Calculated properties

When Al₃Ca₂ (space group Fdd2) is calculated with PET-OMAD-S (machine-learned potential), the Hill shear modulus is 25.93 GPa, the isotropic Young's modulus in the Voigt–Reuss–Hill (VRH) scheme is 64.56 GPa, the ν (Hill average) is 0.245, the longitudinal acoustic velocity (polycrystalline average) is 5.856 km s⁻¹, the polycrystalline shear wave velocity is 3.405 km s⁻¹ and the Debye temperature derived from elastic moduli is 390.4 K. When SnPd₇ (space group Fm-3m) is calculated with PBEsol+DMFT, the largest persistent d-electron local moment in the paramagnet is 0.074 Bohr magnetons, the instantaneous d-shell moment (maximum over sites) is 0.713 Bohr magnetons and the quasiparticle mass enhancement is 1.134. We ran r²SCAN on NaLaOSe (space group P4/nmm) and found that its static dielectric constant ε_0 is 18.1. When ZrTaC2 (space group P4mm) (on the lattice of TiTaC2) is calculated with LDA, the electronic DOS in a window of about ±0.4 eV centered on the Fermi energy is 0.260 states/eV per atom. We ran MN15-L on RbK3Na2As2 (space group P3m1) (-3% uniaxial strain along [11-20]) and found that its theoretical E_g (direct) is 0.161 eV. When NbZrSe₄ (space group I-4m2) is calculated with PET-OMAD-S (machine-learned potential), the lowest zone-center optical phonon frequency (negative if imaginary) is 53.12 cm⁻¹. We ran PBEsol on GaSc₂YN₄ (space group Cmmm) ((001) biaxial strain, ε_∥ = -2.4%, ε_⊥ = 0) and found that its lowest zone-center optical phonon frequency (negative if imaginary) is 113.1 cm⁻¹. We ran r²SCAN on TiSiC₂ (space group P6₃mc) (-4.5% (10-10) biaxial strain) and found that its theoretical E_g (direct) is 1.173 eV.